Computed values

MACE-MPA-0+D3(BJ) (machine-learned potential) gives Li1 Na1 Nb1 O6 Ta1 in C2 (remark: doubtful: the cell and its end members may not have kept one structure) an energy of mixing from Li2TaNbO6 and Na2TaNbO6 in the C2 structure of 0.672 meV/atom.